First-principles data

compound  symmetry  system  method  calculated energy gap [eV]  measured
RuPS  P21/c  -  an optimally tuned hybrid with spin-orbit coupling  1.66  -
CuSiB6  Cmce  -  HSEsol  1.56  -
Mn2Sr2OSe2F2  I4/mmm  -  HSE06  2.74  -
IrAsI  P-3m1  -  HSE06  1.09  -
Ir3Th2Si5  Ibam  -  r2SCAN  0.00  -
LaAsO3  P21/m  -  PBE  2.71  -
ordered GaAs0.25P0.75  I-42m  -  HSE06  2.07  GaAs0.25P0.75 (alloy, F-43m): band gap 2.12 eV (300 K, indirect, single-crystal epitaxial film, optical measurement)
HfBaF6  Cmme  -  HSE06  9.45  -
CsAu2As  Imma  -  r2SCAN  1.44  -
AlBaBO4  P63  start: r²SCAN  GW (G₀W₀@r2SCAN)  7.23  -
CsAuIBr2  I4/mmm  -  HSE06  0.93  -
ScCu3S3  P21/m  -  HSE06  0.76  ScCu3S3 (trigonal, P-3): band gap 1.86 eV (thermal gap from conductivity)
Hf3GeO8  I-42m  -  PBE  4.51  -
Au3LuTe3  R-3c  -  HSE06  0.27  -
MgAsN  Pnma  -  HSE06  1.64  -
Mn3Ni2O8  C2/m  -  r2SCAN  1.37  -
Ba2Ge  Fm-3m  -  HSE06  0.33  -
AcPtSb  P63mc  -  r2SCAN+rVV10  0.00  -
cubic Hf3N4  I-43d  -  DD-r2SCANH with spin-orbit coupling  1.84  band gap 1.8 eV (cubic (c-Hf3N4))
Cs2SnF6  P-62m  -  HSEsol  5.80  -
MgSr2S3  P-3m1  -  HSE06  3.44  -
Mn2IrPt2Al2  I4/mmm  -  r2SCAN  0.00  -
FeNa2GeS4  I-42m  -  HSE06  2.82  -
PdPtI4  P21  -  HSE06  1.45  -
BaCu2SiS4  I222  -  HSE06  2.08  -
Fe2ScNbO6  P1  -  r2SCAN+U  1.99  -
Sb2S3  Pnn2  -  r2SCAN+rVV10  1.62  Sb2S3 (Pnma): band gap 1.78 eV (298 K, direct)
CeBaN2  P63/mmc  -  HSE06  1.51  -
Pt2Mg3Ba  P6/mmm  -  r2SCAN  0.00  -
Lu4Ni3  I-43d  -  r2SCAN  0.00  -
ordered LuI1.5Cl1.5  R3  -  r2SCAN+rVV10  3.65  -
BiRbF6  Fm-3m  -  PBE0  6.70  -